Calculated properties

With DFT-r2SCAN, we obtain for the calcium palladium zinc germanide Ca2Pd4ZnGe3 (P-4m2) an interband contribution to ε_2 at 3 eV of 5.0 and an interband contribution to ε_2 at 5 eV of 5.9.
With DFT-r2SCAN, we obtain for the Mg-Pd-Au-Sn compound Mg5PdAu2Sn2 (P4/mbm) an interband contribution to ε_2 at 0.5 eV of 157, an interband contribution to ε_2 at 0.75 eV of 83, an interband contribution to ε_2 at 1 eV of 83, an interband contribution to ε_2 at 1.25 eV of 46, an interband contribution to ε_2 at 1.5 eV of 28 and an interband contribution to ε_2 at 2 eV of 14.
With DFT-r2SCAN, we obtain for the Sr-Ir-Pt-Sn compound Sr2IrPt3Sn4 (P-4m2) an interband contribution to ε_2 at 3 eV of 6.5 and an interband contribution to ε_2 at 5 eV of 6.3.
With DFT-r2SCAN, we obtain for the strontium nickel phosphide SrNi2P4 (Fddd) an interband contribution to ε_2 at 0.5 eV of 37, an interband contribution to ε_2 at 0.75 eV of 23, an interband contribution to ε_2 at 1 eV of 19, an interband contribution to ε_2 at 1.25 eV of 14, an interband contribution to ε_2 at 1.5 eV of 12 and an interband contribution to ε_2 at 2 eV of 12.
Calculations on the magnesium platinum phosphide MgPtP (Pmc2_1) with DFT-r2SCAN yield an interband contribution to ε_2 at 0.5 eV of 8.9, an interband contribution to ε_2 at 0.75 eV of 3.7, an interband contribution to ε_2 at 1 eV of 3.5, an interband contribution to ε_2 at 1.25 eV of 4.3, an interband contribution to ε_2 at 1.5 eV of 6.6 and an interband contribution to ε_2 at 2 eV of 19.
With DFT-r2SCAN, we obtain for Ba2Pd4Sn3Sb (P-4m2) an interband contribution to ε_2 at 0.5 eV of 66, an interband contribution to ε_2 at 0.75 eV of 41, an interband contribution to ε_2 at 1 eV of 33, an interband contribution to ε_2 at 1.25 eV of 32, an interband contribution to ε_2 at 1.5 eV of 22 and an interband contribution to ε_2 at 2 eV of 10.
Calculations on the lanthanum nickel silicide La3Ni2Si7 (Cmmm) with DFT-r2SCAN yield an interband contribution to ε_2 at 0.5 eV of 59, an interband contribution to ε_2 at 0.75 eV of 40, an interband contribution to ε_2 at 1 eV of 34, an interband contribution to ε_2 at 1.25 eV of 35, an interband contribution to ε_2 at 1.5 eV of 32 and an interband contribution to ε_2 at 2 eV of 23.
With DFT-r2SCAN, we obtain for the lanthanum palladium copper germanide La2PdCu4Ge3 (P-4m2) an interband contribution to ε_2 at 3 eV of 11 and an interband contribution to ε_2 at 5 eV of 7.4.